Crystal	System	Method	Remark	Result
O vacancy with 2 added H atoms near the amorphous Al2O3/amorphous InGaZn4O7 interface	distance from interface 1 into the amorphous InGaZn4O7: 6.4 Å	r²SCAN	one site in one model; one charge is only metastable; the glass itself may hold the carrier; the passivant doesn't stay bonded at the defect; includes a wider rearrangement of the stack; the same calculation in HSE06 missed its lab check	defect level (+4/+3) above EV of a-InGaZn4O7 1.74 eV
near-interface oxygen vacancy in a-HfO2/a-InGaZn4O7	a-InGaZn4O7 side, 5.1 Å from interface 2, local coordination 2 Ga + 2 Zn	TASK	one site in one model; a metastable level in HSE06; the glass itself may hold the carrier; the defect moves or rebonds away from this site; the same calculation in HSE06 missed its lab check	defect level (+1/0) above EV of a-InGaZn4O7 0.82 eV